Calculations on AgGaSSe (space group Pm, No. 6) with DFT-PBEsol yield a ΔEf of -0.27 eV atom⁻¹.